CdSiSb2 (I-42d) by G0W0 from r2SCAN (with r2SCAN's spin-orbit coupling added) → calculated min. direct gap (G0W0, incl. SOC) 0.79 eV, calculated minimum direct gap minus fundamental gap from G0W0 with spin-orbit coupling 0.00 eV
SiTe (silicon monotelluride) (Cmc2_1) by r2SCAN+rVV10 → density 4.51 g/cm³, energy relative to the most stable decomposition products 58 meV/atom, cohesive energy 3.68 eV per atom
alpha-NbO2 (I41/a), (110) surface by r2SCAN+rVV10 → γ_surf 1.48 J/m2
Ta2BeB2 (P4/mbm), (100) facet by r2SCAN meta-GGA → γ_surf 2.66 J/m2